h-BN in P63/mmc, C on B's site, at the measured lattice, charge -1, atom: B with 3 N at 1.43 to 1.46 Å, 2.5 Å from the defect | r2SCAN | ground-state q_Bader(B): 2.20 e | change in B Bader charge relative to the perfect crystal: -0.02 e
4H-silicon carbide in P63mc, B–Cl complex (B(C)–Cl(C)), 4H polytype, charge -2, on the C site with 4 Si at 1.88 to 1.90 Å and the C site with 4 Si at 1.89 Å, atom: B with 4 Si at 1.86 to 1.92 Å, part of the defect | r2SCAN | ground-state q_Bader(B): -2.63 e